Computed values

According to r2SCAN meta-GGA, CuMgV2O7 (space group P2/c) has a mass density of 3.69 g/cc, a ΔE vs. competing phases of 11 meV per atom and an E<sub>coh</sub> per atom of 5.49 eV per atom. At the r2SCAN meta-GGA level, Ta63N64Po (space group Fm-3m) (no spin) shows a mass density of 15.03 g/cc, an E<sub>coh</sub> per atom of 7.26 eV per atom and a D(E<sub>F</sub>) of 0.277 per eV per atom.